## C_S + C_S defect pair, side by side in one S plane, in free-standing 1L 2H-MoS2
dielectric-dependent range-separated hybrid r²SCAN results
remark: such values missed their lab check
(-1/-2) defect level below the bottom of the conduction band: -0.02 eV

## Sb_i in amorphous Ru80P20, initial guess: largest voids, structure relaxed, mean across sites
PBEsol on r²SCAN geometries results
remark: not checked against measurements; a learned potential made the glass; other atoms move most in some hops
solution energy at the transition state of the lowest-barrier hop (bulk Sb reference): 2.46 eV

## K substituting for Cu in amorphous Cu50Ta50, averaged over sites
PBEsol on r²SCAN geometries results
remark: the same calculation in r2SCAN missed its lab check; a learned potential made the glass; some hops differ from the host atom's; only 1 site gave a value; sites were chosen for an easy hop of the host's atom
vacancy-hop activation energy relative to Cu self-diffusion (migration barrier difference minus binding energy): -0.69 eV

## α-cristobalite SiO2(101) surface with 4.9 single silanol groups per nm², band of the Si-O stretch of OH bonded to Si (mixed with the bend of OH bonded to Si; motion of the slab's own bonds; the higher in wavenumber of 2 such; 2 modes per cell) at the reacting site before the step O-SiMe3* + AlMe2(OiPr) → O-AlMe(OiPr)* + SiMe4 (earlier: SiMe3(NMe2) binds at O-H and loses NMe2 as HNMe2), slab model with a cell area of 1.6 nm²
rev-vdW-DF2 results
remark: such values missed their lab check in r2SCAN+rVV10
intensity-weighted band centre (harmonic): 947 cm^-1

## SiC (carborundum) in F-43m, (100) biaxial tension, equal in-plane strains, zero out-of-plane normal stress
r²SCAN results
remark: not checked against measurements
first-peak true stress of the perfect crystal in biaxial tension: 55.2 GPa
biaxial engineering strain ε_peak corresponding to the peak stress: 28 %
ideal-strength-to-biaxial-modulus ratio: 0.119

## Al substituting for Ni at the (111) twin boundary in MnP-type NiSi, 2.63 solute atoms per nm²
r²SCAN + Landauer transport results
remark: this method missed its lab check on pure metals' clean boundaries; the solute changed the boundary's structure; may not be converged
segregation-induced change in GB specific resistance: -0.23 fΩ m²
RA: 1.33 fΩ m²
mean electron reflection probability: 44.8 %
specific Landauer conductance (per unit area): 0.3380 ×10¹⁵ S/m²

## alpha-gallium sesquioxide, Ni_{i}, q = +2, 2 unpaired spins
PBEsol results
smallest eigenvalue of the on-site force-constant matrix of Ni: 16.3 eV/Å²
middle eigenvalue of the on-site force-constant matrix of Ni: 16.3 eV/Å²
on-site IFC of Ni (stiffest axis): 21.8 eV/Å²

## BP (F-43m) with Si on 6.25% of the B sites (2.7×10²¹ cm⁻³), periodic array of neutral dopants, at the undoped r2SCAN lattice, no spin-orbit coupling
r²SCAN results
remark: the same calculation in HSE06 missed its lab check
optical (conductivity) effective mass of electrons: 0.446 m_e
intraband plasma frequency: 2.88 eV

## Ca/O co-substituted zinc-blende Al0.75Sc0.25N with cation-site Ca and anion-site O fractions of 2.08% and 2.08% respectively, fully relaxed Al35Sc12CaN47O supercell, one special quasi-random structure
PBEsol results
remark: not checked against measurements
unit-cell edge length a: 4.509 Å

## cristobalite-like germanium(IV) selenide in I-42d, Ni_{i}, using elemental reference phases for the atomic chemical potentials
rev-vdW-DF2 with HSE06 band edges results
remark: a lower state may be missing; not checked against measurements
defect formation enthalpy with the Fermi energy at midgap: 0.31 eV
q minimizing the formation energy E_f(q) at E_F = E_g/2 above the VBM: 0.00 e

## Si(001)-2×1 with adsorbed H on all spectator sites, band of the Si-Cl stretch of Cl bonded to Si (one mode per cell) at the reacting site before the step Cl* + H* → HCl(g) (with one atom from each of two neighbouring top atoms that aren't dimerised (SiH-Cl and GeH-H); each site atom also has an outer H), slab model with a cell area of 2.4 nm²
r²SCAN+rVV10 results
harmonic vibrational wavenumber ν̃: 532 cm^-1
harmonic wavenumber after deuteration (H → D): 525 cm^-1

## anatase TiO2 with 1 La for Ti and 1 Cl for O in 16 formula units, lowest arrangement found, stress-free, space group P1, the ideal anatase cell's axes a ≤ b
PBEsol results
remark: the same calculation in r2SCAN+rVV10 missed its lab check; the cell is polar, so this may be a frozen ferroelectric's response
soft-mode frequency along the a axis: 249 cm^-1
frequency of the soft mode polarized along b: 60 cm^-1
soft-mode frequency ω_s in the c direction: 266 cm^-1
Δε_soft/ε_ion along a: 0.10
soft-mode share of the b-axis lattice permittivity: 0.11
fraction of the c-axis ionic permittivity due to the soft mode: 0.10